First-principles data

1. a single Pd adatom on Au(111): r2SCAN+rVV10 shortest adatom–Au bond length at the saddle point of the hop with the lowest activation energy 2.58 Å, adatom height at the transition state of the easiest hop, relative to the clean surface's outermost atom 1.87 Å, net atomic charge from Bader analysis at the saddle of the easiest hop 0.07 e, absolute Hirshfeld spin moment of the adatom at the saddle point of the easiest hop 0.00 μ_B